First-principles data

RhLiS2 in P-3m1, #164; r²SCAN; formation energy per atom -1.0 eV per atom
CoNiAl2 in P4/mmm; PBEsol; formation energy per atom -0.6 eV per atom
SnV in R-3m, #166; RPA@r²SCAN; formation energy per atom 0.2 eV per atom
AlWNb in Cmcm, #63; PET-OMat-S (machine-learned potential); formation energy per atom -0.1 eV per atom
Cu3Ta in P-6m2, #187; MACE-MPA-0 (machine-learned potential); formation energy per atom 0.2 eV per atom
MgScZn in P-62m; PET-OMat-S (machine-learned potential); formation energy per atom -0.2 eV per atom
RhYS in F-43m, #216; RPA@r²SCAN; formation energy per atom -1.1 eV per atom
Sn2Ge3SeTe4 in R3m, #160; rVV10; formation energy per atom -0.2 eV per atom
Fr2Mn2Br5Cl in Amm2; r²SCAN+rVV10 (remark: not the ground state); formation energy per atom -1.8 eV per atom
Al3InN2As2 in P3m1, #156; LDA; formation energy per atom -0.4 eV per atom
Ga2W in Cmcm, #63; PBEsol; formation energy per atom 0.0 eV per atom
ZnMoTi2 in Fm-3m, #225; HSE06 (remark: doubtful: it includes the strain energy of another functional's geometry); formation energy per atom -0.1 eV per atom